{"compound": "MgZnO2:Sn (space group Pmc2₁) with Sn substituting 6.25% of Zn, [Sn_Zn] = 1.3×10²¹ cm⁻³", "system": "ordered alloy, periodic array of neutral dopants, at the undoped r2SCAN lattice, no spin-orbit coupling", "method": "HSE06 on r2SCAN geometries", "remark": "not checked against measurements", "theoretical undoped band-gap energy Eg0 [eV]": 3.844, "theoretical occupied–unoccupied gap of the doped cell on the sampled k-grid [eV]": 2.260}
{"compound": "heavily doped BP (F-43m) with 1.56% substitution of B by Si ([Si] = 6.7×10²⁰ cm⁻³)", "system": "periodic array of neutral dopants, at the undoped r2SCAN lattice, no spin-orbit coupling", "method": "LAK on r2SCAN geometries", "remark": "not checked against measurements", "theoretical undoped band-gap energy Eg0 [eV]": 1.768}
{"compound": "2H-WSe2 (space group P63/mmc) with Br replacing 1% of the Se atoms (3.2×10²⁰ cm⁻³)", "system": "bulk layered crystal, periodic array of neutral dopants, at the undoped r2SCAN+rVV10 lattice, no spin-orbit coupling", "method": "LAK on r2SCAN+rVV10 geometries", "remark": "not checked against measurements", "theoretical undoped band-gap energy Eg0 [eV]": 1.201}
{"compound": "Y-substituted GaN (P63mc, Ga-site dopant fraction 1.39%, dopant density 6.1×10²⁰ cm⁻³)", "system": "periodic array of neutral dopants, at the undoped r2SCAN lattice, no spin-orbit coupling", "method": "r²SCAN", "remark": "not checked against measurements", "theoretical undoped band-gap energy Eg0 [eV]": 2.326, "theoretical occupied–unoccupied gap of the doped cell on the sampled k-grid [eV]": 2.371}